Compound; Case; Functional; Remark; Lattice thermal conductivity at 300 K with defect scattering from the mass difference only [W m-1 K-1]; LTC at 300 K with the defect modelled solely by changes in interatomic force constants [W m-1 K-1]
beta-SiC; Pb_C, neutral charge state, defect density 1×10²⁰ cm⁻³; r²SCAN + T-matrix and Boltzmann transport; this method missed its lab check; 162; 298